DFT results

[r2SCAN-D4//ωB97X-D3(BJ)] reaction of CuCl with SiH4 to form Cu(SiH3) and HCl in the gas phase (remark: not checked against measurements): ΔH of reaction at 298 K = 49.0 kJ/mol
[rev-vdW-DF2//r2SCAN+rVV10] bare Co(0001), reaction [C2H3O2]* + Hf(NMe2)4 → NMe2* + [C2H3O2]Hf(NMe2)3* (Hf(NMe2)4 = tetrakis(dimethylamido)hafnium) at a full inhibitor layer of acetic acid (bound by AcOH → C2H3O2* + ½ H2; 6.8 per nm²), less one molecule per cell,, 1.47 nm² cell (remark: not checked against measurements; from a constrained structure, not a true saddle; the true top may be higher): E_TS − E(separated reactants) = 1.44 eV, barrier height measured from the adsorbed state = 2.17 eV
[r2SCAN+rVV10] delta-ZnCl2 (100), reaction Zn* + 2 Cl* + 2 Hacac(g) → Zn vacancy + Zn(acac)2(g) + 2 HCl(g) at a top Zn atom (originally bonded to 4 Cl), 1.82 nm² cell (remark: this method missed its lab check on which materials etch): energy change of the overall reaction per etched atom = 2.80 eV
[r2SCAN+SOC] orthorhombic Ti3B4 (Immm, No. 71) (remark: not checked against measurements): G/A (ballistic) across (111) = 0.611 ×10¹⁵ S/m², ⟨G/A⟩ in the ballistic limit, averaged over all plane normals = 0.535 ×10¹⁵ S/m²